Simulation summary

Crystal & Symmetry & Case & Functional & Remark & Result \\
\hline
MgNb$_2$C & Cm & - & vdW-DF3-opt2 & doubtful: the average over energy may be far from the value at the Fermi level itself, and can even change the other way & density of states within about 0.4 eV of the Fermi level 0.626 states/eV per atom \\
Nb5Se4 & I4/m & S substituting for Se, 1 in 12 & GFN1-xTB (tight binding) & - & density of states within about 0.4 eV of the Fermi level 1.418 states/eV per atom \\
Ba$_2$InGa$_3$ & Fmmm & neutral V$_{Ga}$ center (site 2 of 2), 24-atom cell, from the pure elements & DFT-PBEsol & - & formation energy 1.52 eV \\
NiAg$_3$In$_6$ & P3m1 & neutral V$_{In}$ center (next to 5 Ag and 6 In), 30-atom cell, from the pure elements & MACE-MPA-0 (machine-learned potential) & - & formation energy 0.60 eV \\
Sc2ZrPd & P4/mmm & - & r2SCAN+SOC & - & density of states within about 0.2 eV of the Fermi level 1.060 states/eV per atom; mean Fermi velocity 3.042 10⁵ m/s \\
Sn$_2$HgBi$_2$ & P$\bar{1}$ & (100) slab, 8.8 Å film & r2SCAN-L & doubtful & density of states within about 0.2 eV of the Fermi level 0.431 states/eV per atom \\
CaZn$_2$Bi$_2$ & P$\bar{3}$m1 & - & DFT-PBEsol & - & density of states within about 0.2 eV of the Fermi level 0.075 states/eV per atom \\
Ga4NP2As & Cm & Se substituting for P (site 2 of 2), 1 in 8 & rev-vdW-DF2 & doubtful: it includes the strain energy of another functional's geometry & substitution energy 0.10 eV \\
ScAl$_5$N$_6$ & P3m1 & Si$_{Al}$ center (site 1 of 5), 1 in 20 & DFT-HSE06 & - & lattice constant a 3.147 Å; lattice constant c 15.35 Å; mean distance from the doped site to its 4 nearest neighbours 1.780 Å; change in volume per atom -0.195 % \\
MgPd6Ag5 & C2/m & neutral Ag vacancy (site 1 of 3), 36-atom cell, from the pure elements & DFT-r2SCAN & - & formation energy 1.45 eV \\
Cs$_2$RbFeF$_6$ & Fm$\bar{3}$m & (110) slab, 9.7 Å film & HISS & - & magnetic moment 0.50 μB/atom \\
Ti$_2$Ni$_2$Al & P4/mbm & Co$_{Ni}$ center, 1 in 12 & DFT-r2SCAN & - & density of states within about 0.4 eV of the Fermi level 0.618 states/eV per atom \\
Co$_3$Ag$_2$Cu$_2$ & I4mm & - & DFT-HSE06 & - & density of states within about 0.2 eV of the Fermi level 0.249 states/eV per atom; spin polarisation near the Fermi level -16.36 %; largest spin moment on one atom 2.221 μB \\
Ta$_4$AlC$_3$ MAX phase & - & Cd$_{Al}$ center, 16.7% Cd & DFT-PBEsol & - & density of states within about 0.4 eV of the Fermi level 0.276 states/eV per atom \\
HfZr$_2$S$_6$ & P$\bar{3}$1m & - & HSE06+D3(BJ) & - & calculated band gap 1.71 eV \\
TiSn4S2Se8 & P3m1 & neutral S-on-Se antisite (site 2 of 8), 60-atom cell & HSE06+D3(BJ) & doubtful: the cells may differ in a second way, such as a distortion that only some of them made, so their differences needn't come from the stated change & calculated widest gap near the Fermi level 0.832 eV; calculated gap between filled and empty levels 0.832 eV \\
Au$_9$CuIn$_2$ & P4/mmm & Ga$_{Au}$ center (site 4 of 4), 1 in 18 & DFT-PBEsol & - & substitution energy -0.20 eV \\
Ti6O & Cmmm & (100) surface, 8.8 Å film & vdW-DF-cx & - & work function 3.66 eV \\
InAl$_2$Sb$_3$ & C2 & (100) slab, 13.3 Å film & MS-PBEl & - & calculated smallest direct gap 0.935 eV \\
Na$_2$PdCl$_6$ (disodium hexachloropalladate) & R$\bar{3}$ & 2D form, 1 layer & r2SCAN+D3(BJ) & - & electron affinity 6.10 eV \\
InGa3Se3S & - & sheet & DFT-HSE06 & - & calculated widest gap near the Fermi level 2.633 eV; calculated gap between filled and empty levels 2.633 eV \\
YPdAs & - & slab model of the (100) surface, about 14 Å thick (on the ordered crystal's own axes) & HSEsol & - & calculated band gap 0.00 eV \\
BaPdP & P$\bar{6}$m2 & - & DFT-r2SCAN & - & lattice constant a 4.206 Å; lattice constant c 4.782 Å \\
BaPd4B & Pnma & - & MGGAC & - & density of states within about 0.4 eV of the Fermi level 0.285 states/eV per atom \\